First-principles data

1. fluorinated monoclinic ZrO2(001), with 7.5 bridging F per nm², after adsorbing 0.9 HF per nm², 1.07 nm² cell: r²SCAN+rVV10 (remark: from a provisional projection) average O-Zr back-bond ICOHP before surface modification (bonds that stay intact, surface O that receives 1 added H) -6.78 eV, mean ICOHP of remaining oxygen–zirconium back bonds after the modification at surface O attached to 1 added H -4.29 eV